According to r2SCAN, HgMg$_3$Se$_2$Te$_2$ in R3m has a formation energy per atom of -1.01 eV atom⁻¹.
At the LAK level, AlZn$_2$SrGe in I4mm shows a volume per atom of 21.1 A^3/atom.
According to SOGGA11, Pd$_2$Ti in I4/mmm (uniaxially strained by -3% along [001], zero transverse strain) has an electronic DOS in a window of about ±0.2 eV centered on the Fermi energy of 0.727 states/eV per atom, a mean magnitude of the group velocity on the Fermi surface of 3.092 10⁵ m/s, a strain energy of 10.77 meV atom⁻¹ and an axial stress under uniaxial loading (tensile positive) of -6.991 GPa.
At the PBEsol level, BiIn$_2$Ni$_4$Ti$_4$Sb in I$\bar{4}$ shows a bulk modulus B$_0$ of 132 GPa.
At the MS1 level, ordered InP$_{0.5}$As$_{0.5}$ in R3m (+3% biaxial strain parallel to (0001)) shows a strain energy of 18.33 meV atom⁻¹ and a direction-averaged in-plane stress σ$_{ip}$ (positive for tension) of 3.284 GPa.
According to r2SCAN, Ca2SeTe in P-6m2 has a volume per atom of 36.0 A^3/atom.
At the rev-vdW-DF2 level, InGeBiS in P3m1 shows a computed energy gap of 0.24 eV.
According to PBEsol, SnSr$_2$O$_4$ in P2$_1$/m has a formation energy per atom of -2.28 eV atom⁻¹.
At the PBEsol level, Bi$_2$AlScO$_6$ in Cm shows a formation energy per atom of -2.24 eV atom⁻¹.
At the optB86b-vdW level, α-IrV shows an electronic DOS in a window of about ±0.2 eV centered on the Fermi energy of 0.659 states/eV per atom and a mean magnitude of the group velocity on the Fermi surface of 2.860 10⁵ m/s.
At the PBEsol level, Sc3CoIn2 in P4/mmm (+2.4% biaxial strain in the (110) plane, other dimensions held) (remark: doubtful) shows a strain energy of 13.41 meV atom⁻¹.
At the LDA level, fluorite-type CoSi$_2$ in Fm$\bar{3}$m (applied [110]–[001] shear of +4.5%) (remark: without LO-TO splitting) shows a maximum zone-center phonon frequency (no LO-TO splitting) of 362 1/cm.